hafnium [P63/mmc], fully relaxed (0001)[2-1-10] shear deformation
functional: r2SCAN
remark: not checked against measurements
critical engineering shear strain at the stress peak: 17.5 %

AlP [F-43m], in shear on (111) along [11-2], other stresses relaxed
functional: PBEsol
remark: not checked against measurements; another distortion may set in much earlier
critical engineering shear strain at the stress peak: 31.5 %

gallium nitride [F-43m], fully relaxed (111)[11-2] shear deformation
functional: PBEsol
remark: not checked against measurements; another distortion may set in much earlier
critical engineering shear strain at the stress peak: 45.5 %

zirconium trialuminide [I4/mmm], DO₂₃, (001) plane sheared in [010], with full relaxation of the other stresses
functional: RPBE
remark: not checked against measurements
critical engineering shear strain at the stress peak: 22.8 %

iron monoaluminide [Pm-3m], fully relaxed (112)[-1-11] shear deformation
functional: PBEsol
remark: not checked against measurements; in r2SCAN an instability sets in before the peak
critical engineering shear strain at the stress peak: 21 %

gallium antimonide [F-43m], fully relaxed (110)[1-10] shear deformation
functional: r2SCAN
remark: not checked against measurements
critical engineering shear strain at the stress peak: 28 %

nickel trialuminide [Pnma], Fe3C type, c < a < b setting, sheared along [001] on (110) with all other stresses zero
functional: RPBE
remark: not checked against measurements; the crystal gives way abruptly
critical engineering shear strain at the stress peak: 13.6 %

nickel [Fm-3m], fully relaxed (001)[110] shear deformation
functional: r2SCAN
remark: not checked against measurements; in PBEsol an instability sets in before the peak
critical engineering shear strain at the stress peak: 24.5 %